First-principles data

Q: What does HSE06 on r2SCAN+rVV10 geometries give for Pca2₁ ZrO2 with 12.5% Ti on the cation sites ((111) film at -2% biaxial strain, one quasi-random Zr28Ti4O64 cell, uniform polarization reversal through the tetragonal structure) (remark: the tetragonal structure is distorted)?
A: The calculated energy gap (at the transition state) is 4.86 eV.

Q: What does DFT (LDA) give for Mg-doped antipolar o-Hf0.5Zr0.5O2 (Pbca), Mg on 3.12% of cation sites, 1.56% compensating and 1.56% uncompensated V_O as fractions of O sites (stress-free, one quasi-random Zr16Hf15MgO62 cell) (remark: not checked against measurements)?
A: The calculated energy gap (counting any defect levels) is 1.28 eV.

Task: estimate the HSE06 on r2SCAN+rVV10 geometries result for calcium- and zirconium-codoped wurtzite AlN, with 16.7% and 16.7% of cation sites occupied, respectively ((0001) film at -2% biaxial strain, one quasi-random Al32Ca8Zr8N48 cell, lowest unconstrained path found for polarization reversal in 48 formula units).
Answer: calculated energy gap (at the transition state) 2.72 eV

Q: What does HSE06 on r2SCAN+rVV10 geometries give for polar orthorhombic (Pca21) ZrO2 with Mg on 6.25% of the cation sites and compensating vacancies on 3.12% of the O sites ((001) film at 0% biaxial strain, one quasi-random Zr30Mg2O62 cell, uniform polarization reversal with the polar and spacer layers swapping roles) (remark: the polar phase is strongly distorted)?
A: The calculated energy gap (at the transition state) is 5.25 eV.

Task: estimate the HSE06 on r2SCAN+rVV10 geometries result for perovskite SrTiO3 with 4 Ba for Sr in 8 formula units (one quasi-random cell, (110) film clamped to the lattice of SrRuO3, space group Ama2) (remark: not checked against measurements; functionals give different space groups; for one orientation of the dopants).
Answer: calculated energy gap 3.48 eV

Q: What does HSE06 on r2SCAN+rVV10 geometries give for w-Al0.75Sc0.25N with 2.08% of the anion sites occupied by C and 2.08% by O (stress-free, one quasi-random Al36Sc12CN46O cell, lowest unconstrained path found for polarization reversal in 48 formula units)?
A: The calculated energy gap (at the transition state) is 3.79 eV.

Q: What does HSE06 on r2SCAN+rVV10 geometries give for perovskite-type BaZrO3 in which lanthanum replaces 1 of the barium atoms and nitrogen replaces 1 of the oxygen atoms in 8 formula units (lowest arrangement found, stress-free, space group C2) (remark: not checked against measurements)?
A: The calculated energy gap is 3.86 eV.

Task: estimate the HSE06 on r2SCAN+rVV10 geometries result for TiO2 in the rutile structure with Ti partially replaced by V and Li (3 and 1, respectively, in 16 formula units) (lowest arrangement found, stress-free, space group P1) (remark: not checked against measurements).
Answer: calculated energy gap 2.85 eV

Q: What does HSE06 on r2SCAN+rVV10 geometries give for antipolar orthorhombic Pbca HfO2 with a sodium cation fraction of 6.25% and a compensating oxygen-vacancy concentration of 4.69% of O sites (stress-free, one quasi-random Hf30Na2O61 cell) (remark: not checked against measurements)?
A: The calculated energy gap (counting any defect levels) is 5.64 eV.

Task: estimate the HSE06 on r2SCAN+rVV10 geometries result for a bilayer of GaSe-type GaInS2 (S-Ga-In-S from the bottom) on HfSe2 in AbC AbbA stacking (sites lettered from the bottom, anions in capitals, strained to a common lattice) (remark: not checked against measurements).
Answer: calculated energy gap 1.20 eV

Q: What does HSE06 on r2SCAN+rVV10 geometries give for orthorhombic antipolar Hf0.5Zr0.5O2 (space group No. 61, Pbca) containing yttrium on 6.25% and tantalum on 6.25% of its cation sites (clamped to the polar phase's (001) plane at +2% biaxial strain, in its own lowest orientation, one quasi-random Hf14Zr14Y2Ta2O64 cell) (remark: not checked against measurements)?
A: The calculated energy gap (counting any defect levels) is 5.22 eV.

Task: estimate the HSE06 on r2SCAN+rVV10 geometries result for tetragonal (P42/nmc) HfO2 with N on 3.12% of the anion sites and compensating vacancies on 1.56% of the O sites (clamped to the polar phase's (001) plane at 0% biaxial strain, in its own lowest orientation, Hf32O61N2 cell) (remark: not checked against measurements; the tetragonal cell is distorted, and is tetragonal only on average).
Answer: calculated energy gap (counting any defect levels) 5.07 eV